Calculated properties

At the r²SCAN+U level, the (001) surface of Al3VO6 (P-1) shows a γ_surf of 1.71 J m-2. At the DFT (r2SCAN) level, the Tl₂Pd₃S₄ (001) surface (Fmmm) shows an IP of 4.96 eV. According to DFT (r2SCAN), the SrAu₂SnSe₄ (011) surface (C222₁) has an IP of 5.76 eV. At the hybrid DFT (HSE06) level, KMnS₂ (C2/m) shows a calculated band gap of 2.29 eV. At the DFT (r2SCAN) level, BaSr3N2Br2 (R-3m) shows an ε_∞ (r2SCAN) of 4.64. At the DFT (r2SCAN) level, GaZr₆N₄ (Cmcm) shows a B_0 of 194 GPa. At the DFT (r2SCAN) level, Cr₂Te₄O₁₁ (P2₁/c) shows a B_0 of 59 GPa. At the r²SCAN, quasi-harmonic to first order level, BeGaAlGeN₄ (I4̄) shows a mean linear thermal expansion coefficient at 300 K from r2SCAN of 3.8 ppm/K, a r²SCAN mean coefficient of linear thermal expansion (CLTE) between 300 and 1000 K of 5.7 ppm/K, a thermodynamic Gruneisen parameter γ_th at T = 300 K from the r2SCAN meta-GGA of 0.88 and a (∂P/∂T)_V at 300 K (r2SCAN) of 2.25 MPa/K. At the hybrid DFT (HSE06) level, CsAs₃O₆ (P1̄) shows a magnetic moment of 0.00 Bohr magnetons per atom. According to r²SCAN+rVV10, Sr₄Zn₂Sb₂S₃ (P3̄m1) has a cell volume per atom of 27.1 Å3/atom. At the DFT (r2SCAN) level, the La₂SiC (112) surface (I4̄2d) shows a γ_surf of 0.85 J m-2. According to DFT (r2SCAN), Na₂Ta₈C₉ (R3̄m) has a ρ_calc of 11.19 g/cm³, an energy above the convex hull of competing phases of 119 meV atom⁻¹, a cohesive energy of 7.53 eV per atom and a DOS at E_F of 0.25 per eV per atom. At the DFT (r2SCAN) level, NdHoB2N4 (R32) shows a rigidity modulus of 75 GPa and a Young's modulus (Y) of 196 GPa. According to DFT (r2SCAN), Ta₃VN₄ (P6̄m2) has a formation enthalpy of -1.30 eV per atom. According to DFT (r2SCAN), LuCuZn₂O₄ (R3̄m) has a magnetic moment of 0.00 Bohr magnetons per atom. According to DFT (r2SCAN), the (210) surface of Sm3Ru4Ge13 (Pm-3n) has a γ_surf of 1.14 J m-2.